First-principles data

At the r²SCAN+rVV10 level, Al5SbAs4 in Imm2, orthorhombic shows a larger of the average electron and hole effective masses of 0.35 m₀. According to r2SCAN, CaLiAs in Pnma, orthorhombic has a larger of the average electron and hole effective masses of 0.63 m₀. According to r2SCAN, CsGeAs3O6 in R3, rhombohedral has a larger of the average electron and hole effective masses of 1.80 m₀ and an average effective mass m* of the heavier charge carrier relative to that of the lighter one of 1.13. At the r2SCAN level, 2H-LiTaS2 in P63/mmc shows a larger of the average electron and hole effective masses of 0.57 m₀. According to r²SCAN+rVV10, HfBaSe3 in Pnma, orthorhombic has a larger of the average electron and hole effective masses of 0.63 m₀. At the r2SCAN level, HfCuNaSe2S in Cmcm, orthorhombic shows a larger of the average electron and hole effective masses of 0.54 m₀. At the r2SCAN level, Ba4Sb2O in Cmcm, orthorhombic shows a larger of the average electron and hole effective masses of 0.40 m₀. At the r²SCAN+rVV10 level, GaInSe2 in R3m, rhombohedral shows a larger of the average electron and hole effective masses of 0.33 m₀. At the r²SCAN+rVV10 level, SnCsI2Cl in Pnma, orthorhombic shows a larger of the average electron and hole effective masses of 0.92 m₀. At the r2SCAN level, Si3P2 in P21/m, monoclinic shows a larger of the average electron and hole effective masses of 0.67 m₀. According to r²SCAN+rVV10, wurtzite aluminium antimonide has a larger of the average electron and hole effective masses of 0.57 m₀. According to r2SCAN, Tl2BaO4 in Pnma has a larger of the average electron and hole effective masses of 3.78 m₀. According to r²SCAN+rVV10, HfLi2Br6 in C2/m, monoclinic has a larger of the average electron and hole effective masses of 1.92 m₀ and an average effective mass m* of the heavier charge carrier relative to that of the lighter one of 1.17. According to r2SCAN, ZrCuTlSe3 in Cmcm, orthorhombic has a larger of the average electron and hole effective masses of 0.70 m₀. According to r²SCAN+rVV10, CdSiP2 in I-42d has a larger of the average electron and hole effective masses of 0.44 m₀. According to r2SCAN, AgNa2SbS3 in Cm, monoclinic has a larger of the average electron and hole effective masses of 0.88 m₀ and an average effective mass m* of the heavier charge carrier relative to that of the lighter one of 1.44. At the r2SCAN level, Cu2ZnSnS4 in I-4 shows a larger of the average electron and hole effective masses of 0.85 m₀. According to r2SCAN, PbS (lead monosulfide) in Immm, orthorhombic has a larger of the average electron and hole effective masses of 0.41 m₀. At the r2SCAN level, CuYPbSe3 in Cmcm, orthorhombic shows a larger of the average electron and hole effective masses of 1.05 m₀. According to r2SCAN, Mg3In2N4 in C2 has a larger of the average electron and hole effective masses of 1.49 m₀. According to r²SCAN+rVV10, Cs2HfI6 (cesium hexaiodohafnate) in P-3m1, trigonal has a larger of the average electron and hole effective masses of 1.92 m₀ and an average effective mass m* of the heavier charge carrier relative to that of the lighter one of 1.35. At the r²SCAN+rVV10 level, CsCaI3 (caesium calcium iodide) in Cmcm, orthorhombic shows a larger of the average electron and hole effective masses of 1.49 m₀ and an average effective mass m* of the heavier charge carrier relative to that of the lighter one of 2.31. According to r²SCAN+rVV10, GaIn2ScCl6 in Fm-3m, cubic has a larger of the average electron and hole effective masses of 0.69 m₀ and an average effective mass m* of the heavier charge carrier relative to that of the lighter one of 1.08. At the r²SCAN+rVV10 level, Tl3AsSe3 (thallium arsenic selenide) in R3m, rhombohedral shows a larger of the average electron and hole effective masses of 0.63 m₀. At the r²SCAN+rVV10 level, CdKGeAs2 in P-1, triclinic shows a larger of the average electron and hole effective masses of 0.90 m₀. According to r²SCAN+rVV10, Ga4P4Se3S13 in P1 has a larger of the average electron and hole effective masses of 1.27 m₀ and an average effective mass m* of the heavier charge carrier relative to that of the lighter one of 1.00. According to r²SCAN+rVV10, ScCuCs2I6 in Fm-3m, cubic has a larger of the average electron and hole effective masses of 0.97 m₀ and an average effective mass m* of the heavier charge carrier relative to that of the lighter one of 1.54. At the r2SCAN level, KZnP in P63/mmc shows a larger of the average electron and hole effective masses of 0.45 m₀. At the r2SCAN level, K3SbS3 (potassium trithioantimonate(III)) in R3m, rhombohedral shows a larger of the average electron and hole effective masses of 4.90 m₀ and an average effective mass m* of the heavier charge carrier relative to that of the lighter one of 4.52. At the r²SCAN+rVV10 level, ScKCs2I6 in Fm-3m, cubic shows a larger of the average electron and hole effective masses of 2.54 m₀ and an average effective mass m* of the heavier charge carrier relative to that of the lighter one of 1.68. At the r²SCAN+rVV10 level, Pb3O2Br2 in Pnma shows a larger of the average electron and hole effective masses of 3.44 m₀. According to r2SCAN, NbCsB2O6 in Pmn21, orthorhombic has a larger of the average electron and hole effective masses of 2.42 m₀ and an average effective mass m* of the heavier charge carrier relative to that of the lighter one of 2.22.